1. intermediate (IM) on the aqueous-phase pathway for Ti–O bond breaking by HF in the TiF3-OTi(OH)3 cluster model of TiO2, 3 further explicit waters, etchant at 1 mol/L, a path on which the metal first binds the new group; at this point: with the bond whole and a new group other than water on the metal: B3LYP-D4/C-PCM Ti-O distance (bond to the leaving group) 1.910 Å
2. third transition state in the aqueous cleavage of the Ti-O bond of Ti(OH)2F-OTi(OH)3 (a cluster model of TiO2) by H2O2 (keeping its O-O bond), 3 further explicit waters, etchant at 1 mol/L, a path on which the metal first binds the new group; at this point: Ti-O forms and 2 H transfers: B3LYP-D4/C-PCM Ti-O distance (bond to the leaving group) 1.764 Å, magnitude of the imaginary frequency 381 cm-1, Ti-O distance (forming bond) 1.988 Å, angle between the forming bond and the bond to the leaving group 111 degrees
3. third intermediate in the aqueous cleavage of the Ti-O bond of Ti(OH)2F-OTi(OH)3 (a cluster model of TiO2) by H2O2 (keeping its O-O bond), 3 further explicit waters, etchant at 1 mol/L, a path on which the metal first binds the new group; at this point: with the bond whole and a new group other than water on the metal: B3LYP-D4/C-PCM Ti-O distance (bond to the leaving group) 1.848 Å
4. fourth transition state in the aqueous cleavage of the Ti-O bond of Ti(OH)3-OTi(OH)3 (a cluster model of TiO2) by HO2⁻ (keeping its O-O bond), 3 further explicit waters, etchant at 1 mol/L, a path on which the metal first binds the new group; at this point: H transfer: B3LYP-D4/C-PCM Ti-O distance (bond to the leaving group) 1.939 Å, magnitude of the imaginary frequency 532 cm-1
5. fourth transition state in the aqueous cleavage of the Ti-O bond of Ti(OH)3-OTi(OH)3 (a cluster model of TiO2) by two HF, 3 further explicit waters, etchant at 1 mol/L, its parts already together, a path on which the metal first binds the new group; at this point: H transfer: B3LYP-D4/C-PCM Ti-O distance (bond to the leaving group) 1.962 Å, magnitude of the imaginary frequency 586 cm-1
6. the second transition state in the aqueous cleavage of the Ti-O bond of Ti(OH)3-OTi(OH)3 (a cluster model of TiO2) by H2SO4, 3 further explicit waters, etchant at 1 mol/L, its parts already together, a path on which the metal first binds the new group; at this point: Ti-O breaks: B3LYP-D4/C-PCM Ti-O distance (bond to the leaving group) 2.957 Å, magnitude of the imaginary frequency 81 cm-1
7. TS1 (TiF3-OTi(OH)3 + H3PO4, Ti–O cleavage, TiO2 cluster model, aq.), 3 further explicit waters, etchant at 1 mol/L, a path on which the metal first binds the new group; at this point: Ti-O forms and H transfer: B3LYP-D4/C-PCM Ti-O distance (bond to the leaving group) 1.819 Å, magnitude of the imaginary frequency 48 cm-1, Ti-O distance (forming bond) 3.173 Å, angle between the forming bond and the bond to the leaving group 68 degrees
8. gaseous TiOF, name: fluorooxotitanium: ωB97X-D3(BJ) Ti-O distance 1.620 Å, Ti-F distance 1.866 Å, F-Ti-O angle 134 degrees